DFT results

With r2SCAN on r2SCAN+rVV10 geometries, we obtain for a surface Hf atom (bonded to 5 O and F, and to Cl of the adsorbate; 3.4 Å below the adsorbate-free surface's top heavy atom) beside intact adsorbed SiMe3Cl on amorphous HfO2 bearing 6.7 fluorine atoms per square nanometer (adsorbed at an areal density of 0.84/nm²) (remark: one small patch, and a learned potential made the glass; the surface is metastable, as it has a lower form) a ground-state q_Bader(Hf) of 2.63 e and a Bader charge of Hf with the core hole (hole charge included) of 2.77 e.